Simulation summary

PBEsol on HSE06 geometries run on orthorhombic-phase (100) Hf₀.₅Zr₀.₅O₂ on top of a-SiO₂, O vacancy with added 2 H (charge 0; 0.9 Å into the orthorhombic Hf0.5Zr0.5O2 from the interface; nearest its centre are H at 0.8 Å, H at 0.9 Å and Zr at 1.7 Å) in a stack (remark: atoms' shifts narrowly missed their lab check; one small model of the interface; the alloy is an ordered stand-in) finished: change in initial-state O 1s binding energy caused by the defect at one atom 3.2 Å from its centre = -0.04 eV, change in initial-state O 1s binding energy caused by the defect at one atom 3.3 Å from its centre = 0.02 eV, change in initial-state Zr 3d binding energy caused by the defect at one atom 3.3 Å from its centre = -0.09 eV, change in initial-state Zr 3d binding energy caused by the defect at one atom 3.4 Å from its centre = -0.02 eV
r2SCAN+rVV10 run on hydroxylated α-Al₂O₃ substrate, (0001) face, bridging OH site density 15.3 nm⁻², reaction O-H* + O-AlMe(OiPr)* → (O)2Al(OiPr)* + CH4 (later ligand exchange; following O-H* + AlMe2(OiPr) → O-AlMe(OiPr)* + CH4; the grafted Al is bonded to one O and one OH of the surface), 1.37 nm² cell (remark: not checked against measurements) finished: reaction energy to the separated products at the best site found = -1.33 eV
HSE06 ΔSCF on r2SCAN geometries run on monoclinic zirconium(IV) oxide, (Ga_Zr–Y_Zr) defect complex, charge -2, atom: Y with 7 O at 2.17 to 2.41 Å, part of the defect (remark: such values missed their lab check, which had only other elements) finished: Y 3d core-level binding energy shift relative to substitutional Y on the Zr site in charge state -1 = 0.04 eV
G0W0@ωB97X-D3(BJ)//ωB97X-D3(BJ) run on gaseous SnBrI2, name: bromodiiodotin (remark: not checked against measurements) finished: vertical ionization energy from occupied level 7 (counted from the HOMO, degenerate levels as one) = 10.9 eV, vertical ionization energy from occupied level 8 (counted from the HOMO, degenerate levels as one) = 11.2 eV, vertical ionization energy from occupied level 9 (counted from the HOMO, degenerate levels as one) = 11.5 eV, vertical ionization energy from occupied level 10 (counted from the HOMO, degenerate levels as one) = 11.8 eV, vertical ionization energy from occupied level 11 (counted from the HOMO, degenerate levels as one) = 12.0 eV, vertical ionization energy from occupied level 12 (counted from the HOMO, degenerate levels as one) = 12.1 eV
r2SCAN+rVV10 run on (2×1)-reconstructed Ge(100) surface with each dimer capped by one SH and one H and all SH on the same side of the row, gain peak (mostly the rock of CH3 bonded to N; the highest in wavenumber of 3 such) in the infrared difference spectrum (after less before, reacting groups only, field normal to the surface, 20 cm-1 line width) of the step S-H* + Hf(NMe2)4 → S-Hf(NMe2)3* + HNMe2, 1.3 nm² cell (remark: the product may have lower forms) finished: harmonic vibrational wavenumber ν̃ = 1285 cm⁻¹
r2SCAN ΔSCF run on amorphous In-Zn-O with In:Zn = 5:1, O atom (neighbours In at 2.10 Å (which has 5 O), In at 2.11 Å (6 O), In at 2.19 Å (6 O); 2.38 Å from the defect) at interstitial H (charge -1; as H on metal; nearest metals In at 1.8 Å, In at 2.1 Å, In at 2.8 Å, In at 3.1 Å and In at 3.2 Å) (remark: not checked against measurements; a learned potential made the glass; usually not the lowest form at this charge; without the cell's charged background, about 0.2 eV higher per unit of positive charge) finished: O 1s core-level shift (CLS) from the mean O binding energy in the pristine film = -0.99 eV
r2SCAN+rVV10 run on W(NtBu)2(NMe2)2 adsorbed on hydroxylated β-Ga2O3(010), with 5.8 terminal OH and 5.8 bridging OH per nm², coverage 0.49 per nm², intact (remark: at best metastable, as a reacted form is lower in r2SCAN+rVV10) finished: sum of the net atomic Bader charges over the adsorbate = 0.12 e, ΔE_vac on adsorption = -0.40 eV
HSE06//r2SCAN+rVV10 run on 4H-SiC(0001̄)–H (one H per topmost C) after I substitution at 12.2 sites per nm², 0.98 nm² cell (remark: a rebuilt layer, which a real surface needn't reach; on the hexagonally stacked one of this polytype's two terraces; r2SCAN+rVV10 missed its lab check on level shifts) finished: vacuum-level shift ΔE_vac from the unmodified surface, with the slab-interior potential as reference = 1.94 eV
r2SCAN meta-GGA run on a-In–Ga–Zn–O with cation ratio In:Ga:Zn = 2:1:3, Zn atom (bonded to 4 O; 2.73 Å from the defect) at interstitial H (charge -1; as H on metal; nearest metals Ga at 1.6 Å, In at 1.9 Å, Zn at 2.7 Å, Zn at 3.0 Å and Ga at 3.2 Å) (remark: not checked against measurements; a learned potential made the glass; usually not the lowest form at this charge; without the cell's charged background, about 0.2 eV higher per unit of positive charge; with the core hole its sign may differ) finished: Zn 1s BE shift (initial state only) vs. mean Zn BE of the defect-free film = -0.61 eV, Zn 1s binding energy shift without final-state effects, relative to the same atom in the absence of the defect = 0.04 eV
LAK on r2SCAN geometries run on amorphous Ga-Zn-O with Ga:Zn = 1:5, O atom (bonded to 1 Ga and 2 Zn; 3.01 Å from the defect) at interstitial H (charge -1; as H on metal; nearest metals Zn at 1.7 Å, Ga at 1.8 Å, Zn at 2.2 Å, Zn at 3.0 Å and Zn at 3.1 Å) (remark: such values missed their lab check; a learned potential made the glass; usually not the lowest form at this charge; the sign means little, as η is near 1) finished: ¹⁷O NMR quadrupolar coupling parameter C_Q = 2.89 MHz
r2SCAN+rVV10//rev-vdW-DF2 run on reaction Ir(C2H4)2(acac)* → Ir(C2H4)2* + acac* on Ir(211) precovered with 4.4 Al per nm², 1.82 nm² cell, acac: acetylacetonate (remark: the same calculation in rev-vdW-DF2 missed its lab check on clean surfaces' barriers; an adsorbed state may be short-lived; the barrier may be far too high, as the path may not begin at the reactant's lowest pose; no saddle was found on the path) finished: energy barrier of the proposed pathway from the adsorbed reactant = 0.57 eV
r2SCAN+rVV10 run on Sr₅Ti₄O₁₃ in the Ruddlesden-Popper structure with 1 substitutional Pb on the Sr sublattice per 2-formula-unit cell, stress-free, space group P1, the ideal Ruddlesden-Popper cell's axes a ≤ b (remark: not checked against measurements) finished: cell parameter a = 3.892 Å, b-axis lattice constant = 3.900 Å, length of lattice vector c = 35.970 Å, cell volume divided by the number of formula units = 272.98 Å^3, average bond angle at anions shared by neighboring octahedra = 175.4 deg, maximum lattice angle deviation from 90° = 0.4 deg
ωB97M-V//ωB97X-D3(BJ) run on gas-phase dissociation InCl2(iPr-amd)⁻ → InCl2 + iPr-amd⁻, iPr-amd: N,N'-diisopropylacetamidinato (remark: not checked against measurements) finished: E_diss at 0 K = 2.85 eV
DD-PBE0 on HSE06 geometries run on AlN (aluminium nitride), (C_N–Mg_Al) defect complex, charge 0, spin 1, about Cs symmetry, nucleus: N with 4 Al at 1.89 to 1.90 Å, 2.94 Å from the atom with the most spin (remark: the ground state is unsure) finished: ¹⁴N isotropic hyperfine coupling constant = 2.36 MHz, ¹⁴N dipolar HFCC A_dip (A∥ = A_iso + 2A_dip) = 1.22 MHz, ¹⁴N NQCC = 0.17 MHz, Voronoi spin population of the atom = 0.040 electrons
harmonic transition-state theory on optB88-vdW//rev-vdW-DF2 run on N₂O* → N₂* + O* on Mo(110) already carrying 1.7 × 10¹⁴ C₆H₆/cm², 1.75 nm² cell (remark: the same calculation in rev-vdW-DF2 missed its lab check on clean surfaces' barriers) finished: log10 of the reverse rate coefficient in s⁻¹ per surface site at 300 °C, for unit coverages of the reacting species = -15.5, base-10 logarithm of the reaction probability per incident gas molecule at 300 °C, if not blocked by the layer = 0.0
r2SCAN molecular dynamics run on initially bare cubic TaN(100), then modified (N replaced by O: 5.2 per nm²), recoil ejection of N from the surface, kick along the outward normal to the N atom, which has 4 N-Ta bonds to the surface and lies 2.38 Å below the highest atom, 0.77 nm² cell at 0 K, one trajectory after a recoil of 11.41 eV finished: site-projected magnetic moment of the N (atomic spheres) at 54.76 fs = 1.78 μ_B, site-projected magnetic moment of the N (atomic spheres) at 70.9 fs = 1.85 μ_B, site-projected magnetic moment of the N (atomic spheres) at 85.61 fs = 1.90 μ_B, site-projected magnetic moment of the N (atomic spheres) at 102.33 fs = 1.92 μ_B
ωB97X-D3(BJ) run on gas-phase formation of Ti(NH₂)₃I and HI from Ti(NH₂)₂I₂ and NH₃ by protonolysis finished: length of the reacting Ti–I bond in the first reactant = 2.55 Å, first-reactant Mayer bond order for the Ti–I bond that undergoes reaction = 1.11, Hirshfeld atomic charge on titanium in reactant 1 = 0.40 e, internuclear distance of the reacting H–N bond in the second reactant = 1.01 Å, MBO of the reacting H–N bond in reactant 2 = 1.00
binary-encounter-Bethe (BEB) theory on G0W0 levels//ωB97X-D3(BJ) run on gaseous GeH(NH2)2, name: diamidohydridogermanium (remark: not checked against measurements) finished: 8 eV total electron ionisation (EI) cross-section = 0.0621 Å², 10 eV total electron ionisation (EI) cross-section = 0.379 Å², 12 eV total electron ionisation (EI) cross-section = 0.969 Å², 15 eV total electron ionisation (EI) cross-section = 2.22 Å², 20 eV total electron ionisation (EI) cross-section = 4.39 Å², 30 eV total electron ionisation (EI) cross-section = 7.36 Å²
r2SCAN meta-GGA run on amorphous In-Zn-O with In:Zn = 1:5, O atom (bonded to 1 In and 3 Zn; 3.93 Å from the defect) at an O vacancy holding one H (charge -1; as H on metal; the missing O was bonded to 2 In and 2 Zn; nearest metals Zn at 1.8 Å, Zn at 2.0 Å, In at 2.3 Å, In at 2.7 Å and Zn at 3.4 Å) (remark: such values missed their lab check; a learned potential made the glass; it may ionize in a larger cell; metals trap two of the electrons, and in HSE06 such forms are almost never as stable as charge +1) finished: ¹⁷O NMR quadrupolar coupling parameter C_Q = 1.47 MHz, quadrupolar asymmetry parameter η_Q = 0.40
TASK on r2SCAN geometries run on 3C-SiC (F-43m) containing 3.0×10²¹ cm⁻³ of substitutional Zn_Si (6.25% of the Si sublattice), periodic array of neutral dopants, at the undoped r2SCAN lattice, no spin-orbit coupling (remark: not checked against measurements; its carriers are neither clearly free nor bound; the valence band edge is ill-defined) finished: calculated average position of the spin-minority impurity-derived gap band with respect to the valence band top = 0.30 eV, calculated low-energy edge of the spin-minority impurity band (IB) in the forbidden gap, measured from the VB top = -0.01 eV, calculated top of the spin-down (minority) in-gap impurity band, referenced to the valence band top = 0.59 eV, minority-spin in-gap impurity band filling = 33 %, degree of localisation on Zn of the minority-spin impurity band in the gap = 16 %, weight of the minority-spin in-gap impurity band on the neighbors of Zn = 40 %
optB88-vdW//rev-vdW-DF2 run on SiCl/Rh(100), 1.16 nm² cell finished: adsorbate formation energy, averaged over all adsorbates at 0.9/nm², with respect to SiH₄(g), HCl(g) and H₂(g) = -3.47 eV, adsorbate formation energy, averaged over all adsorbates at 6.9/nm², with respect to SiH₄(g), HCl(g) and H₂(g) = -3.63 eV, adsorbate formation energy, averaged over all adsorbates at 7.7/nm², with respect to SiH₄(g), HCl(g) and H₂(g) = -3.46 eV, adsorbate formation energy, averaged over all adsorbates at 8.6/nm², with respect to SiH₄(g), HCl(g) and H₂(g) = -3.31 eV, adsorbate formation energy, averaged over all adsorbates at 10.3/nm², with respect to SiH₄(g), HCl(g) and H₂(g) = -2.99 eV
RPBE on r2SCAN geometries run on ScAl in Pm3̄m, cubic, K_Sc, rich limits set by the pure elements or spontaneous vacancies, ignoring other compounds (remark: not checked against measurements; may not be converged with the cell's size) finished: defect formation energy of dissolved K, Sc-rich chemical potentials, bulk K reference = 3.06 eV, defect formation energy of dissolved K, Al-rich chemical potentials, bulk K reference = 2.19 eV
r2SCAN meta-GGA run on AlAs in F-43m, B on Al's site at the Al core of the 90° Shockley partial, Burgers vector 1/6⟨112⟩, line along ⟨110⟩, glide plane (111), core structure: glide set, with the double-period reconstruction, one defect per 16.1 Å of line (remark: this method missed its lab check in Si) finished: defect–dislocation binding energy at E_F = E_V + 0.78 eV, positive for attraction = 0.69 eV, defect–dislocation binding energy at E_F = E_V + 1.29 eV, positive for attraction = 0.64 eV
PBEsol ΔSCF on r2SCAN+rVV10 geometries run on pristine Ta(110), surface Ta atom (bonded to H and 10 Ta, and to C and N of the adsorbate; 0.1 Å above the adsorbate-free surface's top heavy atom) beside reacted SiMe2(NMe2)2 (split into C4H12NSi (on Ta), C2H5N (on Ta) and H (on Ta)), coverage 0.81 per nm² (remark: its lab check passed, but had no case like this; other products may be lower) finished: Ta 4f7/2 binding energy (referenced to the Fermi level, calibrated to one measured line) = 22.15 eV, Ta 4f7/2 chemical shift referenced to the substrate's own Ta 4f7/2 line = 0.58 eV
HSE06 ΔSCF on r2SCAN geometries run on amorphous In-Ga oxide (In:Ga = 3:1), O atom (neighbours Ga at 1.85 Å (which has 4 O), In at 2.08 Å (6 O), In at 2.16 Å (6 O)), defect-free, quenched sample 6 (remark: not checked against measurements; a learned potential made the glass) finished: O 1s core-level shift (CLS) from the mean O binding energy in the pristine film = 0.15 eV
ωB97M-V/SMD//B3LYP-D4 run on Sc(OH)F(H₂O)-NHSc(OH)₂(H₂O) (ScN cluster model) + HF + H₃O⁺ at TS1 of aqueous Sc-N bond cleavage, 3 further explicit waters, etchant at 1 mol/L, its parts already together, a path on which the metal first binds the new group; at this point: Sc-F forms finished: bond order (Wiberg) of the Sc–N linkage to the departing fragment = 0.49, net atomic charge of the scandium centre from intrinsic atomic orbitals = 1.46 e, intrinsic atomic orbital (IAO) charge of the departing nitrogen = -1.00 e, Wiberg bond index of the forming Sc–F bond = 0.07
RPBE//rev-vdW-DF2 run on the reaction CH2CCH* → CH2CC* + H* on Al/Cu-terminated η2-CuAl(001) (axes b < c < a) finished: intrinsic activation energy of the surface step, from the adsorbed reactant = 1.32 eV
LAK on r2SCAN geometries run on amorphous In-Ga-Zn oxide (In:Ga:Zn = 2:3:1), Ga atom (bonded to 5 O; 3.69 Å from the defect) at interstitial H (charge +1; as a hydroxyl; nearest metals Zn at 2.5 Å, Ga at 2.6 Å, In at 2.6 Å, In at 2.7 Å and In at 2.7 Å) (remark: such values missed their lab check; a learned potential made the glass) finished: ⁷¹Ga QCC (C_Q) = -14.1 MHz
RPBE//rev-vdW-DF2 run on surface reaction SiF₂I₂* → SiF₂I* + I* over ZrSi₂(021), Si-terminated, axes c < a < b (remark: the saddle has no imaginary mode on a rigid slab; the saddle is mainly another motion than the bond's breaking) finished: E_TS relative to the gas-phase reactant = 0.45 eV
RPBE on rescaled r2SCAN geometries run on Al3Hf in I4/mmm, free-standing 0.44 nm diameter [001] nanowire, D022 structure, 8 atoms per repeat, as Al6Hf2 (remark: not checked against measurements; partly reconstructed from the ideal cut) finished: E − E_bulk per atom at 0 K = 1.658 eV atom⁻¹, excess energy per unit nominal surface area at 0 K = 1.68 J/m2
r2SCAN meta-GGA run on β-Si3N4 in P63/m, interstitial B finished: d_NN(B–Si) at q = -4 = 1.85 Å
HSE06 hybrid DFT run on HfZrO₄ (hafnium zirconate) in Pc, monoclinic, (W_Hf–Hᵢ) defect complex, net spin 1 μB at charge -2 and 0 μB at charge -3, in a metastable form at charge -3 (remark: the host also self-traps holes; such values missed their lab check) finished: photoluminescence linewidth at 0 K for recombination of a valence-band hole with the defect in charge state -3 = 0.46 eV